First-principles data

* free-standing (101) slab of polar orthorhombic (Pca21) Hf₀.₅Zr₀.₅O₂ with 4 cation layers, 1 × (F⁻ adsorbate on the positive side, substitutional F at an O site on the negative side) per 37 Å² cell, Hf and Zr occupying alternate planes, polar along c: one-shot HSE06 on r2SCAN+rVV10 orbitals and geometries (remark: not checked against measurements; the k-mesh can miss a band edge) ionization potential (IP) on the positive-polarization side 7.76 eV, E_vac − E_VBM at the negative polar surface 8.69 eV, P+ surface electron affinity 2.29 eV, electron affinity of the negative polar surface 3.23 eV, computed band-gap energy (counting any surface states) 5.46 eV
* free-standing (111) slab of polar orthorhombic (Pca21) ZrO₂ with 4 cation layers, polar along c, added OH⁻/H⁺ ion pairs at 1 per 46 Å² cell, anion on the positive face and cation on the negative: r2SCAN+rVV10 (remark: not checked against measurements; sensitive to the arrangement of H; the k-mesh can miss a band edge) ionization potential (IP) on the positive-polarization side 6.53 eV, E_vac − E_VBM at the negative polar surface 6.19 eV, P+ surface electron affinity 2.42 eV, electron affinity of the negative polar surface 2.08 eV, computed band-gap energy (counting any surface states) 4.11 eV
* a free-standing (110) film of 6 cation layers cut from tetragonal (P42/nmc) HfO2, indexed on a 3.6 × 3.6 × 5.2 Å cell, with 2 H2O taken up on each face per 26 Å² cell: HSE06 on r2SCAN+rVV10 geometries (remark: this method missed its lab check; it may have no barrier to the lower form; sensitive to the arrangement of H; only metastable; the k-mesh can miss a band edge) IP (bulk VBM, average of both sides) 6.65 eV